Calculated properties

an O vacancy holding one H in amorphous InGaZnO4 of low density (4.75 g/cm³), charge 0, with H bonded to Ga at 1.63 Å, Zn at 1.74 Å, and 2.71 Å from the nearest O; r2SCAN (remark: a learned potential made the glass); net Bader charge of H: -0.45 e
AlN (P63mc), cleavage through a sheet of interstitial H in the (10-10) plane, wurtzite structure, 6.47 H per nm² or 1 per primitive cell of the plane, neutral cell, cut between atomic planes 1.79 Å apart, with Al and N outermost on both sides, with H in the crystal before cleaving; r2SCAN; H Bader charge: -0.26 e; minimum H-Al distance: 1.947 angstrom; local magnetic moment on H: 0.30 μ_B; expansion perpendicular to the sheet: 0.06 angstrom